First-principles data

| formula | space group | method | result |
|---|---|---|---|
| CuBiS2 | #62 | r²SCAN+rVV10 | shear modulus 27 GPa; modulus of elasticity in tension 70 GPa |
| IrFe3Nb2 | #194 | r2SCAN meta-GGA | shear modulus 81 GPa; modulus of elasticity in tension 214 GPa |
| BiSn | #119 | r²SCAN+rVV10 | shear modulus 15 GPa; modulus of elasticity in tension 42 GPa |
| Cu9Pd2La3 | #71 | r²SCAN+rVV10 | shear modulus 37 GPa; modulus of elasticity in tension 99 GPa |
| Zn3Fe13 | #221 | r2SCAN meta-GGA | shear modulus 70 GPa; modulus of elasticity in tension 185 GPa |
| Cd2MgSeS2 | #9 | r²SCAN+rVV10 | shear modulus 16 GPa; modulus of elasticity in tension 45 GPa |
| Be2Ta3 | #127 | r2SCAN meta-GGA | shear modulus 115 GPa |
| Al2Ti3 | #166 | r2SCAN meta-GGA | shear modulus 61 GPa; modulus of elasticity in tension 155 GPa |
| Ta5W | C2/m | DFT (PBEsol) | shear modulus 75 GPa; modulus of elasticity in tension 203 GPa |
| Zn23Gd6 | #225 | DFT (PBEsol) | shear modulus 45 GPa; modulus of elasticity in tension 115 GPa |
| SrSn2P2 | R-3m | r2SCAN meta-GGA | shear modulus 36 GPa; modulus of elasticity in tension 85 GPa |
| monoclinic SnK2Br6 | - | r²SCAN+rVV10 | shear modulus 6 GPa; modulus of elasticity in tension 16 GPa |